Calculated properties

r2SCAN+U predicts that Co3TeO6 in C2/c has a formation energy of -1.30 eV per atom.
r2SCAN predicts that K2NaFeO2 in P42/mnm has a density of 2.57 g/cm³, an energy above competing phases of 75 meV/atom and a cohesive energy of 3.41 eV/atom.
r2SCAN+rVV10 gives Rb2WSe4 in Pnma a shear modulus of 10 GPa and a Young's modulus of 25 GPa.
PBE gives Eu(OH)Cl in P3m1 a largest atomic moment of 6.69 μB, a magnetisation of 1.08 T and a lead of parallel spins over the best other order of 1 meV per magnetic atom.
r2SCAN predicts that MgIn2S4 in P-3m1 has an electronic permittivity by r2SCAN of 5.28.
r2SCAN+D4 predicts that (HS2O7)(N2S3) in P-1 has a calculated least direct gap of 1.59 eV.
HSEsol gives LiMg2InTe4 in I-4 a formation energy of -0.87 eV per atom.
r2SCAN+U gives MnFe2TcO6 in R3 a volume of 10.7 Å³ per atom.
r2SCAN predicts that SrEuCo4As4 in Cmmm has a density of 7.32 g/cm³, an energy above competing phases of 7 meV/atom, a cohesive energy of 4.06 eV/atom and a states at Fermi level of 0.55 per eV per atom.
PBE predicts that BaGe in P212121 has a net magnetic moment of 0.00 μB per atom.
r2SCAN gives YZrFe4Si4 in P4/mmm a net magnetic moment of 1.01 μB per atom.
r2SCAN+D4 predicts that (CH4O)(Cl2) in P21 has a net magnetic moment of 0.00 μB per atom.
r2SCAN+rVV10 with independent particles and HSE06's gap, at 589 nm gives CsLu6SbS11 in Pm (gap: HSE06, wavelength: 589, thickness: 500) a refractive index at 589 nm, if that lies below the direct gap of 2.73 and a birefringence at 589 nm, if that lies below the direct gap of 0.078.
r2SCAN gives Fe2NiIrAl in I4mm a largest atomic moment of 3.16 μB, a magnetisation of 1.31 T, a size of the spin polarisation at Fermi level of 67 % and a lead of parallel spins over the best other order of 7 meV per magnetic atom.
r2SCAN predicts that YCuAl2 in Cm has a net magnetic moment of 0.00 μB per atom.
r2SCAN gives CsReF8 in P4/nmm a volume of 15.8 Å³ per atom.